First-principles data

DFT-PBEsol run on rhombohedral ordered Sc0.5Al0.5N in R3m, lattice fixed to that of GaAlN2 finished: mean nearest-neighbour distance = 1.882 Å, ⟨d_NN⟩ (Sc site, 4-fold coordination) = 1.978 Å